At the PET-OMat-S (machine-learned potential) level, the (11-20) AlAs3GaIn surface (space group P3m1) (6.2 Å slab) shows a specific surface energy of 0.55 J/m².

At the r²SCAN+rVV10 level, Pb substituting for Bi in rhombohedral Bi (space group R-3m) (6.25% Pb) (remark: doubtful) shows a density of electronic states g(E) within roughly 0.4 eV on either side of the Fermi level of 0.259 states/eV per atom.

According to GGA-PBEsol, AlInNSb (space group P3m1) has an incompressibility of 69 GPa.

At the PBE+D3(BJ) level, a sheet of In4TeSe2S (space group Pm) (1 layer) (remark: doubtful) shows an E_vac − E_VBM of 5.83 eV.